Simulation summary

NpAl₃ [Pm3̄m, cubic], neutral Np_Al center, 32 atoms per supercell / GGA-PBEsol / mean outward displacement of first-shell atoms from the defect site: -0.034 Å / largest atomic shift in the host crystal: 0.366 Å
TiNi₅Si [P4/mmm, tetragonal], neutral Si_Ti center, 28 atoms per supercell / r²SCAN / mean outward displacement of first-shell atoms from the defect site: -0.038 Å / largest atomic shift in the host crystal: 0.048 Å
NbRu₂Cu [P4/mmm, tetragonal], neutral Cu_Nb center, 32 atoms per supercell / r²SCAN / mean outward displacement of first-shell atoms from the defect site: -0.031 Å / largest atomic shift in the host crystal: 0.034 Å
calcium metaborate (CaB₂O₄) [P1, triclinic], neutral V_B center (3-fold site), 28 atoms per supercell / HSE / mean outward displacement of first-shell atoms from the defect site: -0.141 Å / largest atomic shift in the host crystal: 0.974 Å
NbNi₂ [P6₃/mmc, hexagonal], neutral V_Ni center (site 1 of 2), 36 atoms per supercell / r²SCAN / mean outward displacement of first-shell atoms from the defect site: -0.132 Å / largest atomic shift in the host crystal: 0.141 Å
MgCo6SbAs3 [P-6m2], neutral Co vacancy (4-fold site), 33-atom cell / r²SCAN / mean outward displacement of first-shell atoms from the defect site: -0.082 Å / largest atomic shift in the host crystal: 0.145 Å
In3Ga3P2As4 [P1], neutral As vacancy (site 4 of 4), 24-atom cell / r²SCAN / mean outward displacement of first-shell atoms from the defect site: -0.154 Å / largest atomic shift in the host crystal: 0.839 Å
Zr₂PtGe₂ [P4/mbm, tetragonal], neutral Pt_Ge center, 30 atoms per supercell / r²SCAN / mean outward displacement of first-shell atoms from the defect site: 0.012 Å / largest atomic shift in the host crystal: 0.144 Å
LaRh₂CoB [P4/mmm, tetragonal], neutral Co_La center, 30 atoms per supercell / GGA-PBEsol / mean outward displacement of first-shell atoms from the defect site: -0.191 Å / largest atomic shift in the host crystal: 0.238 Å
Ga₃P₂As [C222, orthorhombic], neutral V_P center (site 2 of 3), 24 atoms per supercell / r²SCAN / mean outward displacement of first-shell atoms from the defect site: -0.151 Å / largest atomic shift in the host crystal: 0.264 Å
La₅GeSe₄ [I4/m, tetragonal], neutral V_La center (next to 2 Ge and 4 Se), 30 atoms per supercell / r²SCAN / mean outward displacement of first-shell atoms from the defect site: 0.074 Å / largest atomic shift in the host crystal: 0.078 Å
TiRu₅Al₄ [P4/mmm, tetragonal], neutral V_Ru center (site 1 of 3), 40 atoms per supercell / r²SCAN / mean outward displacement of first-shell atoms from the defect site: 0.007 Å / largest atomic shift in the host crystal: 0.025 Å
Ca₂Ir₄ZnGe₃ [P4̄m2, tetragonal], neutral V_Ca center, 30 atoms per supercell / r²SCAN / mean outward displacement of first-shell atoms from the defect site: -0.020 Å / largest atomic shift in the host crystal: 0.076 Å
ZrTa₂Ir₂Ga₂ [R3̄m, rhombohedral], neutral Ir_Ta center, 28 atoms per supercell / r²SCAN / mean outward displacement of first-shell atoms from the defect site: -0.021 Å / largest atomic shift in the host crystal: 0.661 Å
In₆P₅Sb [P3m1, trigonal], neutral V_In center (site 4 of 6), 36 atoms per supercell / r²SCAN / mean outward displacement of first-shell atoms from the defect site: -0.065 Å / largest atomic shift in the host crystal: 0.096 Å
Ni₅Si [Cmmm, orthorhombic], neutral V_Ni center (site 3 of 3), 36 atoms per supercell / GGA-PBEsol / mean outward displacement of first-shell atoms from the defect site: -0.037 Å / largest atomic shift in the host crystal: 0.194 Å